We ran r2SCAN+rVV10 on a rearranged form of amorphous Si3N4 with F and NH, after adsorbing 1.7 HF per nm² (1.16 nm² cell) (remark: a rebuilt layer, which a real surface needn't reach; from a provisional projection; one patch of a glass that a learned potential made) and found that its mean ICOHP of the intact back bonds to N before the modification (surface Si bonded to 1 F of the added atoms) is -7.91 eV and its mean ICOHP of the intact back bonds to N after the modification (surface Si bonded to 1 F of the added atoms) is -8.31 eV.

When ZrN (100) surface, bare before adsorption, with 4.8 × 10¹⁴ S atoms/cm² adsorbed (0.84 nm² cell) is calculated with r2SCAN+rVV10 (remark: a rebuilt layer, which a real surface needn't reach; from a provisional projection), the mean ICOHP of the intact back bonds to N before the modification (surface Zr bonded to 1 S of the added atoms) is -3.69 eV and the mean ICOHP of the intact back bonds to N after the modification (surface Zr bonded to 1 S of the added atoms) is -3.50 eV.